Simulation summary

Formula & Symmetry & Case & Method & Calculated occupied-unoccupied gap [eV] & Total magnetic moment per cell [Bohr magnetons] & Largest atomic spin magnetic moment [Bohr magnetons] \\
\hline
InSbCl$_6$ & P312, No. 149 & neutral chlorine vacancy defect, 24-atom cell & HSE06+D3(BJ) & 1.296 & 1 & 0.262 \\